Simulation summary

HISS gives an O-vacancy–H complex near the interface of SiO2 on Si0.25Ge0.75(001) at its own relaxed lattice constant (0.0 Å into the amorphous SiO2 from interface 1) (remark: one site in one model; a metastable level in HSE06; the same calculation in HSE06 missed its lab check) an Et − Ev (+1/0), Si0.25Ge0.75 of 0.64 eV and an Et − Ev (0/-1), Si0.25Ge0.75 of 0.43 eV.